DFT results

[r2SCAN] Rb2LiLa(BO3)2 (10-2) (P21/c, No. 14), top layer Li, then O: outer atoms move out from slab middle (Li) = -0.14 Å
[r2SCAN] Ca4ZnSn2 (01-12) (R-3m, No. 166), top layer half a plane of Zn, then 2 Ca: outer atoms move out from slab middle (Zn) = -0.19 Å
[r2SCAN] LaMg3 (Fm-3m), (111) surface, ending in half a plane of Mg over Mg and La: outer atoms move out from slab middle (Mg) = -0.35 Å
[r2SCAN] wurtz-stannite Ag2CdSiS4 (010), top layer Ag2S2, then SiS: outer atoms move out from slab middle (Ag) = -0.55 Å, outer atoms move out from slab middle (S) = 0.14 Å
[r2SCAN] HoNbO4 (C2/c), (110) surface, ending in HoO over O: outer atoms move out from slab middle (O) = 0.16 Å, outer atoms move out from slab middle (Ho) = -0.31 Å
[r2SCAN] AuIn2 (110) (Fm-3m, No. 225), top layer half a plane of AuIn2, then AuIn2: outer atoms move out from slab middle (Au) = -0.28 Å, outer atoms move out from slab middle (In) = -0.12 Å
[r2SCAN+rVV10] Bi3InS6 (130) (Cmc21, No. 36), top layer S, then BiS: outer atoms move out from slab middle (S) = 0.14 Å
[r2SCAN] NaCl-type SrO (210), top layer half a plane of SrO, then SrO: outer atoms move out from slab middle (Sr) = -0.04 Å, outer atoms move out from slab middle (O) = -0.13 Å
[r2SCAN] alpha-Ti (0001), top layer Ti, then Ti: outer atoms move out from slab middle (Ti) = -0.11 Å
[r2SCAN] BaMg2P2 (101) (I4/mmm, No. 139), top layer P, then Mg: outer atoms move out from slab middle (P) = -0.08 Å
[r2SCAN] Ba5Nb2O9(O2) (C2/c, No. 15), (001)-oriented surface, top layer half a plane of O, then Ba: outer atoms move out from slab middle (O) = -0.14 Å
[r2SCAN+rVV10] CdAlSbS (R3m), (11-20) surface, ending in CdAlSbS over CdAlSbS: outer atoms move out from slab middle (Cd) = -0.61 Å, outer atoms move out from slab middle (S) = -0.13 Å, outer atoms move out from slab middle (Al) = -0.48 Å, outer atoms move out from slab middle (Sb) = 0.43 Å